First-principles data

* diamond cubic elemental silicon, Na substitutional: r2SCAN with HSE06 band edges ZPL of the conduction-band-to-defect transition (initial charge state +1) 0.65 eV, E_rel (e⁻ capture at q = +1) 0.05 eV, emission FWHM at 300 K for electron capture in charge state +1 0.12 eV
* AlN(10-10), with one NH2 on each top Al and one H on each top N, band of the symmetric N-H stretch of weakly hydrogen-bonded NH2 bonded to Al and Hf (one mode per cell) at the reacting site after the step N-H* + Hf(NEtMe)4 → N-Hf(NEtMe)3* + HNEtMe, 0.9 nm² cell: r2SCAN+rVV10 (remark: noisy force constants; the product may have lower forms) ω_harm 3359 cm⁻¹, vibrational wavenumber in the harmonic approximation with hydrogen exchanged for deuterium 2429 cm⁻¹
* bare Cu(111), one impact of a neutral 50 eV Ar atom, incident along the normal, aimed at a point 0.1 Å from the middle of the widest gap between the top atoms, on a line that passes 1.36 Å from Cu at the top and 1.47 Å from Cu at the top, slab at 0 K, depths below the host's highest atom, negative above it: r2SCAN molecular dynamics (remark: one trajectory, not a mean) kinetic energy of the substrate at t = 22.7 fs 2.85 eV, kinetic energy of the substrate at t = 29.2 fs 15.72 eV, kinetic energy of the substrate at t = 90.4 fs 21.28 eV, kinetic energy of the substrate at t = 213.7 fs 11.01 eV, kinetic energy of the substrate at t = 301.7 fs 7.60 eV, kinetic energy of the substrate at t = 353 fs 7.54 eV
* Br⁻ production by DEA to gas-phase InClBr with InCl as the neutral fragment: CCSD(T)//ωB97X-D3(BJ) (remark: not checked against measurements) minimum energy thermochemically required for the reaction at 0 K -1.97 eV